Computed values

crystal, symmetry, case, theory, result
Er2Mg3Yb2, I4/mmm, -, GGA-PBE, formation energy 0.0 eV per atom
AcO4Os, Cmc21, -, r²SCAN, mean atomic volume 14 Å3/atom
GeHfOs2, Fm-3m, NSP calculation, r²SCAN, calculated band gap 0.0 eV
H6Sr2V, P-3m1, -, GGA-PBE, mean atomic volume 12 Å3/atom